## Sn(PO4)F [P4/n]
HSE06 hybrid DFT results
theoretical E_g: 5.09 eV

## Hf3SiO8 [P-43m], (1 1 1) surface
r2SCAN+rVV10 results
remark: from the mean of two faces 1.1 eV apart
semilocal electron affinity χ = E_vac − E_C: 2.98 eV
semi-local DFT ionization potential (IP): 7.80 eV

## PmCd2F7 [I4/m], (1 1 2) surface
r2SCAN+rVV10 results
E_surf: 0.75 J m⁻²

## L12 FeNi3 [Pm-3m]
r2SCAN meta-GGA results
B_0: 210 GPa

## Hf3Sb2N2 [R-3m]
r2SCAN meta-GGA results
net spin moment: 0.00 μB/atom

## Mn2TiSi4O12 [P-1]
r2SCAN+U+rVV10 results
E_exf: 15.0 meV/Å^2

## V15N16 [P-6m2]
r2SCAN meta-GGA results
B_0: 350 GPa

## AlTi3O8 [Pmmn]
HSE06 hybrid DFT results
remark: the magnetic order is undecided
maximum local magnetic moment: 0.69 μ_B
μ_0M_s: 0.09 T
lowest energy among non-FM spin configurations, referenced to FM: 0.0 meV per magnetic atom

## CsNdTe2 [R-3m]
a fit to the RPA's screening (on r2SCAN's bands) results
inverse screening length: 1.13 Å⁻¹

## BeGeSi29N40 [P1]
HSE06 hybrid DFT results
theoretical E_g: 4.43 eV

## Ba15GdMgSc15O40 [P1]
r2SCAN meta-GGA results
shear modulus: 53 GPa
Young's modulus: 137 GPa

## Ca6Cd2As2S5 [Cmmm]
r2SCAN meta-GGA results
net spin moment: 0.00 μB/atom